* rhombohedral Ac2AsTe in R-3m, no. 166: DFT-r2SCAN volume 35.5 Å³ per atom
* monoclinic tungstia in P21/c, no. 14: DFT-HSE06 calculated band gap 3.11 eV [experiment: WO3 (monoclinic): band gap = 2.6 eV (approximate value)]
* Li-doped (10^18 cm⁻³) CdTe alloyed with 40% ZnTe and grown at 1000 °C with an anion share of 1: r2SCAN (remark: in holes, at the solubility limit) log10 of the doping limit per cm³ 20.48
* tetragonal MgZrIr2Sb2 in I-42d, no. 122: DFT-r2SCAN energy of formation -0.74 eV per atom
* Rb2Ge2O3 in I213: DFT-HSE06 calculated band gap 2.55 eV
* negatively charged NV center in diamond with cap-site and back-site germanium at a strain of (+2%, +1.2%, +2%): ΔSCF r2SCAN with Berry-phase dipoles Stark dipole along z 1.76 D
* rhombohedral GaAcO3 in R-3c, no. 167: DFT-r2SCAN volume 12.3 Å³ per atom
* CaCo2Si2 in I4/mmm, (001) surface: RPBE barrier to splitting gaseous NH3 in RPBE 0.28 eV, barrier to splitting adsorbed NH3 in RPBE 0.90 eV, transition-state energy for splitting NH3 in RPBE 0.28 eV, adsorption energy of whole NH3 in RPBE -0.62 eV, energy of NH3's fragments side by side in RPBE 0.00 eV